First-principles data

Formula	Case	Method	Remark	⁶⁷Zn C_Q [MHz]
low-density a-InGaZnO4 model with ρ = 4.75 g·cm⁻³	Zn atom (bonded to 4 O at 1.84 to 2.08 Å), pristine, quenched model 1	HSE06 on r2SCAN geometries	such values missed their lab check; a learned potential made the glass	29.9